Calculated properties

r2SCAN-D4/SMD//B3LYP-D4 run on the aqueous reaction H2O + Si(SiH3)3(OSiH3) → Si(OH)(SiH3)2(OSiH3) + SiH4, undissociated molecules at 1 mol/L in pure water, no explicit solvent (remark: checked against only a few measurements) finished: free energy of reaction ΔGr (T = 25 °C) = -91.5 kJ/mol
rev-vdW-DF2//r2SCAN+rVV10 run on atomic N adsorbed on α-cristobalite SiO2(101) with 4.9 F per nm², coverage 0.61 per nm², reacted: NO (with O from the surface, on Si) (remark: not checked against measurements; other products may be lower) finished: energy of reactive adsorption from the gas phase, negative for exothermic adsorption = -1.08 eV
r2SCAN run on amorphous InGaZnO_x (In/Ga/Zn molar ratio 3/2/1), O atom (bonded to 3 In and 1 Zn; 3.95 Å from the defect) at interstitial H (charge -1; as a hydroxyl; nearest metals Zn at 2.3 Å, In at 2.5 Å, Ga at 2.6 Å, In at 2.8 Å and In at 3.4 Å) (remark: not checked against measurements; a learned potential made the glass; it may ionize in a larger cell; metals trap two of the electrons, and in HSE06 such forms are almost never as stable as charge +1; without the cell's charged background, about 0.2 eV higher per unit of positive charge; with the core hole its sign may differ) finished: initial-state chemical shift of the O 1s binding energy from its mean in the defect-free film = 0.26 eV, initial-state ΔBE(O 1s) vs. the same atom without the defect = 0.16 eV
r2SCAN run on a-InGaZnO₄ cooled at a rate of 270 × 10¹² K/s, O atom (bonded to 1 Ga and 3 Zn; 3.77 Å from the defect) at an O vacancy holding one H (charge -1; as H on metal; the missing O was bonded to 2 In and 2 Ga; nearest metals Ga at 1.8 Å, Ga at 2.3 Å, In at 2.5 Å, Zn at 3.4 Å and In at 3.5 Å) (remark: such values missed their lab check; a learned potential made the glass; the structure isn't a minimum in HSE06; it may ionize in a larger cell; metals trap two of the electrons, and in HSE06 such forms are almost never as stable as charge +1; includes a lasting rearrangement of the glass) finished: ¹⁷O C_Q = 1.51 MHz, ηQ = 0.52
HSE06 ΔSCF on r2SCAN+rVV10 geometries run on a-Al₂O₃ (7.2 F/nm²), surface Al atom (bonded to F and 3 O; 1.6 Å below the adsorbate-free surface's top heavy atom) beside intact adsorbed EtSH, coverage 0.90 per nm² (remark: its lab check passed, but had no case like this; one small patch, and a learned potential made the glass; the surface is metastable, as it has a lower form; its calibration, in a metal, may not carry over; a bond of the surface opens) finished: Al 2p3/2 binding energy (referenced to the vacuum level of the adsorbate-free surface, calibrated to one measured line) = 81.11 eV
r2SCAN-D4//PBE0-D3(BJ) run on gas-phase reaction InH2Me → InHMe + H (remark: not checked against measurements) finished: BDE at 298 K = 287.4 kJ/mol
r2SCAN+rVV10//rev-vdW-DF2 run on CHNH₂* on Co/Si-terminated CoSi₂(110) (remark: the same calculation in rev-vdW-DF2 missed its lab check) finished: energy of formation from CH₄(g), NH₃(g) and H₂(g) = 0.78 eV
a mean-field microkinetic model on r2SCAN+rVV10//rev-vdW-DF2 (worse than guessing on published processes) run on thermal Ru ALD on Ru(0001) (Ru(CH₂CHCH₂)₂(COD)/purge/CH₃CH₂OH/purge), doses: 10 Pa for 2 s then 100 Pa for 10 s, with 5 s purges, cod: 1,5-cyclooctadiene (remark: this model missed its lab check; the model has no sink for the precursor's carbon, so any that stays limits growth; no growth of Ru, with solid C favoured; that may be false, as this functional puts deposition too far uphill) finished: net GPC (Ru, 100 °C) = 0.00 atoms/nm², net GPC (Ru, 200 °C) = 0.00 atoms/nm², net GPC (Ru, 300 °C) = 0.00 atoms/nm², net GPC (Ru, 400 °C) = 0.00 atoms/nm²
ωB97X-D3(BJ) run on gaseous B(NHMe)3, name: tris(methylamino)borane finished: Hirshfeld charge q(B) = 0.19 e, Hirshfeld charge on each methylamido ligand = -0.06 e
PBE0-D3(BJ)//ωB97X-D3(BJ) run on gaseous PdCp(allyl), name: (allyl)(cyclopentadienyl)palladium (remark: not checked against measurements) finished: VIE = 7.06 eV, adiabatic ionization energy (AIE) = 6.81 eV, adiabatic electron affinity (AEA) for forming the rearranged anion = 0.47 eV, anion vertical detachment energy (after anion rearrangement) = 1.27 eV
transition-state theory on rev-vdW-DF2//r2SCAN+rVV10 run on bare amorphous HfO2, MoCl5 adsorbed on a full inhibitor layer of (dimethylamino)trimethylsilane (bound by SiMe3(NMe2) → SiC3H9* + C2H6N*; 0.8 per nm²), 1.19 nm² cell (remark: not checked against measurements; one patch of a glass that a learned potential made; with estimated vibrations) finished: Arrhenius E_des for intact molecular desorption at 400 °C = 2.54 eV, log10 k_des (k_des in s⁻¹) for desorption of the intact molecule at 250 °C = -7.7, log10 k_des (k_des in s⁻¹) for desorption of the intact molecule at 400 °C = -2.2, log10 k_des (k_des in s⁻¹) for desorption of the intact molecule at 550 °C = 1.2
r2SCAN+rVV10 run on a 6-atom Ti cluster on bare Si(100), with buckled dimers (p(2×2)) (remark: this method missed its lab check; reactions weren't searched for, so a lower one may exist) finished: energy of a surface-bond-breaking form relative to the ground-state intact form = -0.40 eV
scalar-relativistic PBE0 run on two-atom system of uncharged Si and Ir in free space, lowest electronic state found, classical scattering by the repulsive part of the potential, by centre-of-mass energy (remark: not checked against measurements) finished: momentum-transfer cross section at 100 eV = 3.86 Å², momentum-transfer cross section at 300 eV = 2.44 Å², momentum-transfer cross section at 1000 eV = 1.29 Å², momentum-transfer cross section at 3000 eV = 0.656 Å²
PBEsol run on MoSi₂, [001] step on the (110) surface, C11b structure, unreconstructed, one layer high, from the vicinal (320) surface with terraces 11.3 Å wide finished: reduction in step energy per period due to relaxation = 194 meV, excess broken bonds over the flat terrace per repeat unit of the step edge (bond length ≤ 3.13 Å) = 6, repeat distance along the step = 7.82 Å, step height = 2.26 Å
HSE06-D3(BJ) on r2SCAN+rVV10 geometries run on one B atom on free-standing pristine hexagonal bilayer SiO2, at its deepest site finished: M_tot (spin) = 1 μ_B, theoretical band gap at Γ for a periodic sheet of 84 atoms = 2.41 eV
transition-state theory on r2SCAN+rVV10 run on bare NiSi(010) surface, indexed in Pnma with b as the shortest axis, reaction Ru(tmm)(CO)3 → Ru(tmm)(CO)2* + CO* (with further changes of bonds; Ru(tmm)(CO)3 = tricarbonyl(trimethylenemethane)ruthenium), 1.13 nm² cell, gas at 10 Pa (remark: this method missed its lab check on sticking probabilities; a lower, reacted state exists; other bonds change too; the adsorbed molecule has a nearly broken bond; the product can fall back, so it assumes a further step that takes 1 s; the slab has a lower form) finished: log₁₀ of the net reaction rate per surface site (s⁻¹) at 150 °C, side reactions ignored = 3.5, log₁₀ of the net reaction rate per surface site (s⁻¹) at 250 °C, side reactions ignored = 2.9, log₁₀ of the net reaction rate per surface site (s⁻¹) at 350 °C, side reactions ignored = 2.2, log₁₀ of the net reaction rate per surface site (s⁻¹) at 450 °C, side reactions ignored = 0.3
r2SCAN run on amorphous In-Ga-Zn oxide (In:Ga:Zn = 4:1:1), In atom (bonded to 5 O; 3.80 Å from the defect) at an O vacancy holding one H (charge +1; as H on metal; the missing O was bonded to 1 In and 2 Ga; nearest metals Ga at 1.8 Å, In at 2.3 Å, Ga at 2.7 Å, In at 3.6 Å and In at 3.6 Å) (remark: such values missed their lab check, which had only other elements; a learned potential made the glass) finished: nuclear quadrupole interaction constant C_Q(¹¹⁵In) = -155 MHz, ηQ = 0.51
RPBE//rev-vdW-DF2 run on conversion of SiH₄* + F* to SiH₃* + HF* on the Si-terminated (011) slab of RhSi in the MnP structure (unit cell with b < a < c) (remark: not checked against measurements) finished: ΔEr (each adsorbed species calculated separately) = 0.56 eV
transition-state theory with Eckart tunneling on PW6B95-D3(BJ)//ωB97X-D3(BJ) run on gas-phase oxidative addition Ru(dmbd)(CO)2 + H2 → RuH2(dmbd)(CO)2, dmbd: 2,3-dimethylbutadiene (remark: the same calculation in ωB97M-V missed its lab check on rates; in ωB97M-V at 300 °C it's limited by collisions, so only an upper bound; a lower saddle may exist; overstated, as the saddle lies below the reactants; may be far slower at low pressure) finished: log10 rate constant (cm3 molecule-1 s-1, 100 °C, high-P limit) = -9.1, log10 rate constant (cm3 molecule-1 s-1, 200 °C, high-P limit) = -9.6, log10 rate constant (cm3 molecule-1 s-1, 300 °C, high-P limit) = -10.1, log10 rate constant (cm3 molecule-1 s-1, 400 °C, high-P limit) = -10.4
RPBE//rev-vdW-DF2 run on reaction IrCp(CO)2* → IrCp(CO)* + CO* on Si-terminated IrSi(011) (axes b < a < c) (remark: this method puts whole depositions too far uphill) finished: ΔEr (each adsorbed species calculated separately) = -0.27 eV
harmonic transition-state theory on r2SCAN+rVV10//rev-vdW-DF2 run on *CH₃N → *CH₃ + *N over Mo(111) (remark: the same calculation in rev-vdW-DF2 missed its lab check on barriers) finished: decadic logarithm of the forward rate coefficient in s⁻¹ at 200 °C = 1.5, decadic logarithm of the forward rate coefficient in s⁻¹ at 300 °C = 3.5, decadic logarithm of the forward rate coefficient in s⁻¹ at 400 °C = 4.9, log10 of the site-normalized backward rate constant in s⁻¹ at unit coverages, 300 °C = -3.8
r2SCAN run on Cl substituting for Al at the Σ3 (112)[1-10] symmetric tilt grain boundary in CsCl-type RhAl, substituting for Al 1.3 Å from the boundary plane, one solute atom per 0.87 nm² (remark: not checked against measurements) finished: energy of the segregated solute minus that of the solute on a substitutional site in bulk RhAl = -1.05 eV
PBEsol run on Al (Fm-3m), jump of one solute Ga atom into a neighboring Al vacancy, 2.83 Å jump with fractional vector 0, 0.5, 0.5 (remark: not checked against measurements) finished: saddle-point energy relative to the initial state = 0.37 eV
ωB97M-V/SMD//B3LYP-D4 run on aqueous Sc-O scission with the HF/H₃O⁺ pair as the etchant (Sc(OH)F(H₂O)-OSc(OH)₂(H₂O) cluster for Sc₂O₃), 3 further explicit waters, etchant at 1 mol/L, its parts already together, a path on which the metal first binds the new group (remark: this method missed its lab check; includes the metal's uptake of water; the metal may hold too few waters; forms with a further bridge, which can be much lower, were left out) finished: G_rel of the reactant complex (RC) at 25 °C, with the infinitely separated reactants set to zero = -153.6 kJ/mol, Gibbs free energy of the first transition state (Sc-F bond formation) relative to the separated reactants at 25 °C = -149.5 kJ/mol, relative free energy of the pre-cleavage intermediate carrying a new non-aqua ligand on the metal (25 °C, sum of isolated reactants set to zero) = -206.0 kJ/mol, Gibbs energy at 25 °C of the second transition state, where the scandium–oxygen bond breaks, referenced to infinitely separated reactants = -153.3 kJ/mol, relative Gibbs energy of the post-reaction complex (25 °C, separated reactants as zero) = -189.1 kJ/mol